[MACE-MPA-0 (machine-learned potential)] zircon-type scandium phosphate, biaxially strained by +2% in the (001) plane: strain energy = 4.770 meV atom⁻¹, average in-plane stress (tensile positive) = 3.336 GPa
[PBEsol] phenacite-type germanium nitride, ε_[0001] = -1.5%, uniaxial: strain energy = 3.554 meV atom⁻¹, uniaxial stress (tension positive) = -5.730 GPa
[GFN1-xTB (tight binding)] monoclinic ordered Ge0.75Si0.25 [Cm, #8], +4.5% shear deformation between [001] and [010]: strain energy = 6.627 meV atom⁻¹, shear component of the stress tensor = 1.967 GPa
[PET-OMat-S (machine-learned potential)] NaCl-type hafnium carbide, biaxially strained by -1.6% in the (001) plane: strain energy = 11.51 meV atom⁻¹, average in-plane stress (tensile positive) = -9.599 GPa
[PBE] hexagonal intermetallic Mn3Pt [P6_3/mmc, #194], ε_[1-100] = +1.5%, uniaxial (remark: doubtful: it includes the strain energy of another functional's geometry): strain energy = -5.039 meV atom⁻¹
[r2SCAN] Au2P3 [C2/m], +4.5% uniaxial strain along [001]: strain energy = 7.981 meV atom⁻¹, uniaxial stress (tension positive) = 3.007 GPa
[PET-OMAD-S (machine-learned potential)] Ta5TiC3Si3 [Cm], -2.25% biaxial strain in the (001) plane: strain energy = 14.48 meV atom⁻¹, average in-plane stress (tensile positive) = -7.088 GPa
[SevenNet-l3i5 (machine-learned potential)] monoclinic ordered In0.625Al0.375N [C2/m, #12], +1% biaxial strain parallel to (010), zero out-of-plane strain: strain energy = 3.266 meV atom⁻¹, average in-plane stress (tensile positive) = 4.517 GPa
[GFN1-xTB (tight binding)] monoclinic ordered Si0.375Ge0.625 [Pm, #6], +2% biaxial strain parallel to (010), zero out-of-plane strain: strain energy = 9.578 meV atom⁻¹, average in-plane stress (tensile positive) = 3.089 GPa
[SevenNet-l3i5 (machine-learned potential)] rhombohedral manganese hafnium oxide (MnHfO3) [R3c, #161], biaxially strained by -0.75% in the (0001) plane: strain energy = 1.215 meV atom⁻¹, average in-plane stress (tensile positive) = -2.103 GPa
[SevenNet-l3i5+D3(BJ) (machine-learned potential)] beta-copper(I) chloride, ε_[11-20] = -1%, uniaxial: strain energy = 0.125 meV atom⁻¹, uniaxial stress (tension positive) = -0.210 GPa
[PBEsol] Ga3V3N8 [P-6], -1% biaxial strain in the (0001) plane: strain energy = 2.333 meV atom⁻¹, average in-plane stress (tensile positive) = -2.724 GPa
[MACE-MPA-0 (machine-learned potential)] monoclinic intermetallic KYAg8 [C2/m, #12], biaxially strained by -4.5% in the (001) plane: strain energy = 12.19 meV atom⁻¹, average in-plane stress (tensile positive) = -1.563 GPa
[r2SCAN] LiC12 [P6/mmm], +2.4% uniaxial strain along [1-100] (remark: doubtful: it includes the strain energy of another functional's geometry): strain energy = 16.50 meV atom⁻¹
[MACE-MPA-0 (machine-learned potential)] CaCoSi2O6 pyroxene, ε_[010] = -1%, uniaxial: strain energy = 0.410 meV atom⁻¹, uniaxial stress (tension positive) = -1.125 GPa
[WC] tetragonal ordered PbS0.5Se0.5 [P4/mmm, #123], ε_[001] = +1%, uniaxial: strain energy = 1.157 meV atom⁻¹, uniaxial stress (tension positive) = 1.306 GPa
[PET-OMAD-S (machine-learned potential)] delafossite copper indium oxide [R-3m, #166], biaxially strained by +2.25% in the (11-20) plane: strain energy = 10.53 meV atom⁻¹, average in-plane stress (tensile positive) = 5.459 GPa
[PET-MAD-S 1.6 (machine-learned potential)] NbW2Mo3 [Cmm2], +3% biaxial strain in the (010) plane, other dimensions held: strain energy = 38.54 meV atom⁻¹, average in-plane stress (tensile positive) = 12.37 GPa
[MACE-MPA-0+D3(BJ) (machine-learned potential)] trigonal magnesium zinc oxide (MgZn2O3) [P3m1, #156], biaxially strained by -3% in the (10-10) plane: strain energy = 11.42 meV atom⁻¹, average in-plane stress (tensile positive) = -4.939 GPa
[MACE-MPA-0 (machine-learned potential)] calcite-type VBO3 [R-3c], -0.5% biaxial strain in the (0001) plane: strain energy = 0.629 meV atom⁻¹, average in-plane stress (tensile positive) = -2.160 GPa
[PBE] orthorhombic ordered Ge0.8Si0.2 [Imma, #74], biaxially strained by -0.75% in the (010) plane (remark: doubtful: it includes the strain energy of another functional's geometry): strain energy = 6.091 meV atom⁻¹
[MACE-MPA-0 (machine-learned potential)] wurtzite magnesium selenide, +4.5% biaxial strain parallel to (11-20), zero out-of-plane strain: strain energy = 33.91 meV atom⁻¹, average in-plane stress (tensile positive) = 4.064 GPa
[PBE+D4] BiSbTe3 [R3m], +0.75% uniaxial strain along [1-100]: strain energy = 0.301 meV atom⁻¹, uniaxial stress (tension positive) = 0.391 GPa
[CHGNet 0.3.0 (machine-learned potential)] tetragonal rhenium molybdenum oxide (ReMoO6) [P4/mmm, #123], biaxially strained by -2% in the (001) plane: strain energy = 19.01 meV atom⁻¹, average in-plane stress (tensile positive) = -11.80 GPa